{"formula": "In2Al4PSb5", "sg": "Cm", "xc": "r2SCAN", "unit-cell edge length a [Å]": 22.71, "cell parameter along the b axis [Å]": 4.384, "c lattice constant [Å]": 7.596, "density [g/cm3]": 4.554, "average distance from each atom to its closest neighbor [Å]": 2.603, "interaxial angle β in the conventional cell [°]": 109.5}
{"formula": "Co4PdSi5", "sg": "P4/m", "xc": "SevenNet-l3i5 (machine-learned potential)", "enthalpy of formation [eV/atom]": -0.41}